Calculated properties

| Formula | Symmetry | System | Theory | Total (electronic + ionic) dielectric constant | measured |
|---|---|---|---|---|---|
| Na2MoO4 | Fd-3m | +1.5% biaxial strain in the (111) plane | DFT (PBE) | 7.0 | unstrained Na2MoO4 (α, Fd-3m): static permittivity 4.1 (ceramic, at 13.394 GHz, sintered at 660 °C) |